## OH-terminated α-cristobalite SiO2(101) with 4.9 single Si-OH groups per nm², band of the Si-O stretch of OH bonded to Si (mixed with the motion of the slab's own bonds; bend of OH bonded to Si; the higher in wavenumber of 2 such; 6 modes per cell) at the reacting site before the step O-MoOCl3* + NH3 → O-MoOCl2(NH2)* + HCl (earlier: MoOCl4 binds at O-H and loses Cl as HCl), slab model with a cell area of 1.6 nm²
PBEsol results
average interatomic distance in the bonds that stretch: 1.630 angstrom

## 2H-aluminum nitride, Y–Zr complex (Y_Al–Zr_Al), charge -1, spin 1, about Cs symmetry, nucleus: Y with 5 N at 2.18 to 2.87 Å, part of the defect, 2.89 Å from the atom with the most spin
DD-PBE0 on HSE06 geometries results
remark: sensitive to the k-mesh
Voronoi spin population of the atom: 0.336 electrons

## the reaction CH2CH* → CH2* + CH* on Si/Ti-terminated Ti5Si3(0001)
harmonic transition-state theory on rev-vdW-DF2 results
remark: this method missed its lab check on barriers; the program warned about an electronic state
log10 of the forward rate constant in s⁻¹ at 200 °C: 2.4
log10 of the forward rate constant in s⁻¹ at 300 °C: 4.3
log10 of the forward rate constant in s⁻¹ at 400 °C: 5.6
log10 of the backward rate constant in site⁻¹ s⁻¹ at 300 °C and unit coverages: -1.1

## gas-phase dissociative ionization e⁻ + AsPhCl2 → AsPhCl + Cl⁺ + 2 e⁻
CCSD(T)//ωB97X-D3(BJ) results
remark: not checked against measurements
thermochemical threshold at 0 K: 16.06 eV

## alpha-alumina, Ca–Zr complex (Ca_Al–Zr_Al), charge -1, spin 1/2, about C3 symmetry, nucleus: Al with 6 O at 1.84 to 2.01 Å, 3.53 Å from the atom with the most spin, mean of 3 alike
DD-PBE0 on HSE06 geometries results
remark: the isotropic part lacks core polarization
a_iso(²⁷Al): 3.94 MHz
²⁷Al anisotropic hyperfine constant b (A∥ = a + 2b): 0.60 MHz

## hydroxylated m-HfO2(-111) (2.3 terminal OH nm⁻², 2.3 bridging OH nm⁻²), reaction O-H* + SiBr4 → O-SiBr3* + HBr (first ligand exchange), computational cell spanning 1.31 nm^2
HSE06-D3(BJ)//r2SCAN+rVV10 results
remark: other bonds change too
theoretical thin-slab band gap including surface states after the reaction and removal of any gaseous product: 5.57 eV
E_HOMO − E_vac of the slab after the reaction step with any gaseous product removed: -7.51 eV
lowest unoccupied orbital energy of the slab on the vacuum scale after the step, once any gaseous product has left: -1.94 eV

## F/Ge(100) at a coverage of 1.6 nm⁻² (substrate initially bare with p(2×2) buckled dimers), recoil ejection of F from the surface, topmost F, bonded to 1 surface Ge atom, initial velocity along the outward normal, 1.28 nm² supercell, T = 0 K
r2SCAN molecular dynamics results
remark: not checked against measurements
estimated asymptotic outward kinetic energy of F for an initial recoil energy of 5.173 eV: 0.14 eV
estimated asymptotic outward kinetic energy of F for an initial recoil energy of 7.019 eV: 2.08 eV

## CH4(ads) → CH3(ads) + H(ads) on the Rh(100) surface
harmonic transition-state theory on r2SCAN+rVV10//rev-vdW-DF2 results
remark: the same calculation in rev-vdW-DF2 missed its lab check on barriers
log10 of the forward rate constant in s⁻¹ at 200 °C: 7.8
log10 of the forward rate constant in s⁻¹ at 300 °C: 8.3
log10 of the forward rate constant in s⁻¹ at 400 °C: 8.7
log10 of the backward rate constant in site⁻¹ s⁻¹ at 300 °C and unit coverages: 7.5
log10 of the reaction probability per gas-surface collision at 300 °C: -2.2

## hexagonal lanthanum oxide, Pt interstitial migration, path: the lowest for long-range travel within one plane, charge +2
PBEsol results
remark: not checked against measurements
migration barrier Em: 1.91 eV

## gadolinium-doped HfO2 in the polar Pca2_1 phase, Gd on 6.25% of cation sites with compensating V_O on 1.56% of O sites, -2% biaxial strain relative to the polar phase's (001) plane, lowest-energy orientation for this phase, one Hf30Gd2O63 SQS cell
PBEsol results
remark: not checked against measurements
energy relative to the polar o-phase (Pca2_1) film: -23.3 meV per formula unit

## AlP (F-43m) with Sn on 3.12% of the Al sites (7.6×10²⁰ cm⁻³), periodic array of neutral dopants, at the undoped r2SCAN lattice, no spin-orbit coupling
LAK on r2SCAN geometries results
remark: the same calculation in HSE06 missed its lab check
theoretical bandgap shift upon doping, measured between the host-like band edges: -0.017 eV

## an extra Mo atom in amorphous Sc2O3, charge 0, mean over cells
DD-PBE0 on r2SCAN geometries results
remark: not checked against measurements; a learned potential made the glass; a lower path may be missing
migration barrier over 10 Å from the lowest-energy site: 2.49 eV

## cubic BN (F-43m) doped with S on 6.25% of the N sites (5.3×10²¹ cm⁻³), periodic dopants in the neutral charge state, lattice vectors of the r2SCAN-relaxed undoped host, spin-orbit effects omitted
TASK on r2SCAN geometries results
remark: not checked against measurements
EF − E_CBM of the pure host at equal electron concentration with a homogeneous compensating background charge: 1.211 eV

## reaction Ni(EtCp)2* → Ni(EtCp)* + (EtCp)* on Ni/Si-terminated NiSi(111) precovered with 2.6 N(CH3)2 per nm², periodic surface cell of 1.54 square nanometres
harmonic transition-state theory on RPBE//rev-vdW-DF2 results
remark: a lower path may have been missed; only an estimate, as no saddle converged; may be too fast, as any rise to the separated fragments isn't counted; the reactant is unbound in this method, so this means little
log10 of the forward rate constant in s⁻¹ at 200 °C: -1.5
log10 of the forward rate constant in s⁻¹ at 300 °C: 1.0
log10 of the forward rate constant in s⁻¹ at 400 °C: 2.8

## LaF3(0001), ligand transfer F* + Ga(CH3)3 → CH3* + GaF(CH3)2, which hands CH3 to a top La atom (originally bonded to 9 F), in-plane supercell area: 1.33 nm2
HSE06-D3(BJ)//r2SCAN+rVV10 results
remark: not checked against measurements; the ligand ends on another atom
energy of the separated products relative to the separated reactants: 1.60 eV
E_des of the gaseous product: 1.05 eV

## clean θ-TaN(0001) (Ta-terminated), ordered monolayer of the carboxylic acid C19H38O2 (R-COOH → RCOO* + ½ H2, R = octadecyl), 5.38 × 10¹⁴ molecules/cm², 2 per cell
rev-vdW-DF2 results
remark: not checked against measurements; the uncoated surface has a lower, rebuilt form; a carboxylate has bent over, and binds through its carbon too
per-molecule reaction energy ΔEr (from the uncoated surface and gaseous reactant, ΔEr < 0 favorable): -4.24 eV
areal reaction energy ΔE/A (uncoated surface and gas as reference, ΔE < 0 favorable): -22.8 eV/nm²

## cubic indium oxide, W–vacancy complex (W_In–V_In), charge +1, spin 1/2, on the In site with 6 O at a mean 2.18 Å and the In site with 6 O at a mean 2.19 Å, about C1 symmetry, nucleus: In with 6 O at 2.10 to 2.27 Å, 2.22 Å from the atom with the most spin
PBEsol on HSE06 geometries results
remark: this charge is never the stable one
Voronoi spin population of the atom: -0.006 electrons

## fourth intermediate in the aqueous cleavage of the Si-N bond of Si(NH2)3-N(CH3)SiH3 (a cluster model of SiCN) by HF with H3O⁺, 3 further explicit waters, etchant at 1 mol/L, its parts already together, associative path; at this point: adduct
ωB97M-V/SMD//B3LYP-D4 results
Si(central)–N(leaving) Wiberg index: 0.66
partial charge on the leaving nitrogen from intrinsic atomic orbital analysis: -1.02 e

## Ru(0001)-(2×2) with 0.25 ML of O in hcp sites, surface Ru atom (bonded to 9 Ru, and to 2 C of the adsorbate; 1.0 Å below the adsorbate-free surface's top heavy atom) beside intact adsorbed Pt(MeCp)Me3, adsorbate coverage of 0.99 per nm²
RPBE ΔSCF on r2SCAN+rVV10 geometries results
remark: its lab check passed, but had no case like this; partly dissociated, with a bond stretched by over 18%
Ru 3d5/2 binding energy (referenced to the Fermi level, calibrated to one measured line): 279.62 eV
Ru 3d5/2 CLS relative to the substrate component: -0.37 eV

## carbon segregated at the Ru(0001)∥TiN(001) coincidence interface, interfacial solute density of one atom per 1.01 nm², 16:11 surface cells in coincidence at 4.3°, TiN side strained by 3.1% and -0.2%
RPBE results
remark: the same calculation in r2SCAN missed its lab check; an idealized interface, with no sites tried inside the TiN
solute-induced change in the work of separation per solute atom in the Rice-Wang model, solute on the Ru side after fracture (negative = embrittling): -0.59 eV

## bilayer of α-In2Se3-type Ga2Te3 (fourfold side up) on α-In2Se3-type Ga2Te3 (fourfold side down) midway between AbBcA BcAaB and AbBcA CaBbC stacking, stacking listed bottom to top, anions in uppercase
optB86b-vdW results
remark: not checked against measurements; rough, as the gap is nearly or fully closed; a layer's own planes slip at some shifts, so it may keep its form only by symmetry; sensitive to the choice of valence shells
vertical separation between the closest atomic planes of neighboring layers: 2.950 angstrom

## [Ru(C2H8N2)2(OH)(H2O)]²⁺ dissolved in water, octahedral, doublet, ligand bound by 4 amine N; ligand, in any protonation state: ethylenediamine
B3LYP-D4/C-PCM with no outer waters results
distance from the most positive H to its bonded O atom: 0.971 angstrom
zero point energy EZP: 717.2 kJ/mol
coordination number of ruthenium: 6

## reaction Ni(iPr-amd)2* → Ni(iPr-amd)* + iPr-amd* on Al/Ni-terminated NiAl(110) precovered with 21.9 Ni per nm², 1.64 nm² cell, iPr-amd: N,N'-diisopropylacetamidinate
RPBE//rev-vdW-DF2 results
remark: the barrier may be far too high, as the path may not begin at the reactant's lowest pose; the surface itself rearranges; may include the slab's own magnetism; the program warned about an electronic state; the clean surface was searched harder than the layer; it binds differently on the clean surface
transition-state destabilisation relative to the clean surface, both energies referenced to the gas (positive = less stable): -1.95 eV

## a bilayer of GaSe-type Ga2SSe (S-Ga-Ga-Se from the bottom) in AbbA CbbC stacking, sites lettered from the bottom, anions in capitals
rev-vdW-DF2 with spin-orbit coupling results
remark: not checked against measurements
VBM relative to the vacuum level above (at 0.17 of the way from Γ to K): -5.600 eV
wavefunction weight on layer 1 from the bottom at the valence band edge Ev: 66 %
wavefunction weight on layer 2 from the bottom at the valence band edge Ev: 34 %
conduction band minimum at Γ relative to the top vacuum level: -4.057 eV
layer-projected weight of the conduction band minimum (CBM) on layer 1 from the bottom: 24 %
layer-projected weight of the conduction band minimum (CBM) on layer 2 from the bottom: 76 %